First-principles data

V3CP (No. 63), after r2SCAN structural relaxation, unit cell with a < c < b
functional: HSE06 + Boltzmann transport with a constant mean free path
remark: the same calculation in r2SCAN missed its lab check; so anisotropic that a polycrystal's value can lie far from the mean
ordinary R_H at 295 K (H ∥ a, low-field limit, negative if electron-like): -3.56 ×10⁻¹⁰ m³/C
ordinary low-field Hall coefficient R_H for B ∥ b at 295 K (negative for electrons): -0.188 ×10⁻¹⁰ m³/C
ordinary Hall coefficient R_0 in the low-field limit (T = 295 K, H ∥ c, negative for electrons): -0.835 ×10⁻¹⁰ m³/C
ordinary Hall coefficient R_0 in the weak-field limit at 295 K, averaged over directions (negative for electron-like carriers): -1.53 ×10⁻¹⁰ m³/C

amorphous In-Ga-Zn-O (In:Ga:Zn = 3:1:1), In atom (bonded to 6 O; 3.82 Å from the defect) at an O vacancy holding one H (charge +1; as H on metal; the missing O was bonded to 3 In; nearest metals In at 2.1 Å, In at 2.1 Å, In at 2.1 Å, Ga at 3.5 Å and In at 3.8 Å)
functional: r²SCAN
remark: not checked against measurements; a learned potential made the glass; without the cell's charged background, about 0.2 eV higher per unit of positive charge; with the core hole its sign may differ
initial-state ΔBE(In 1s) vs. the In mean in the defect-free film: 0.41 eV
In 1s BE shift (initial state only, same atom, defective minus pristine): 0.43 eV